Formula, Space group, Case, Theory, Remark, Result, measured
wurtzite CdTe, "P63mc, No. 186", under +1.6% of biaxial strain in the (0001) plane, PBEsol, doubtful, c 7.458 Å, "unstrained CdTe (wurtzite, P63mc): a = 4.57, c = 7.47 Å (298 K)"
Ga3Al2As5, Cm, "Si substituting for Ga (site 1 of 3), 1 in 9", r2SCAN, doubtful, ΔE_sub 1.70 eV, -
W2Se3Te, Pmn21, -, PET-OMat-S+D3(BJ) (machine-learned potential), -, ΔHf -0.42 eV/atom, -
GeSi2N4, P21/m, "(010) surface, 7.5 Å film", PBE0@PBE, -, E_vac − E_VBM 7.09 eV, -
α′-CoFe, -, -, PBE, -, ΔHf -0.07 eV/atom, -
CoGeNiSi(010) slab, "Pmc21, No. 26", 11.8 Å film, PBE, -, average nearest-neighbor distance ⟨dNN⟩ 2.290 Å; extent of the slab's atomic coordinates along the surface normal 10.46 Å; min. internuclear distance 2.239 Å, -
AsNi4P2S4Sb, "P1, No. 1", -, PBE, -, density of states within about 0.4 eV of the Fermi energy 0.500 states/eV per atom; mixing enthalpy with respect to P21 Ni2PAsS2 and P21 Ni2PSbS2 6.436 meV atom⁻¹, -
CsOTl, "P-1, No. 2", -, PBEsol, -, V/N 27.5 Å3/atom, -
hieratite (F6K2Si), -, "(110)-oriented surface, 8.6 Å film", PBE, -, E_vac − E_VBM 8.23 eV, -
Bi2S3, -, "P_S (3-fold site) in a sheet, 4.76% P", PBE+D3(BJ), -, M_tot per cell 1 μ_B; largest local magnetic moment (spin contribution) 0.129 μ_B, -
hexagonal La2O3(0001) slab, -, 6.2 Å film, PBE, -, average nearest-neighbor distance ⟨dNN⟩ 2.433 Å; extent of the slab's atomic coordinates along the surface normal 4.290 Å; min. internuclear distance 2.356 Å, -
MgMnMo2N4, "P-3m1, No. 164", -, PBEsol, -, density of states within about 0.4 eV of the Fermi energy 0.296 states/eV per atom; spin polarization near the Fermi level -0.37 %; shear modulus (VRH average) 187.5 GPa; Young's modulus (Voigt–Reuss–Hill average) 460.7 GPa; c11 563.5 GPa; c12 163.9 GPa, -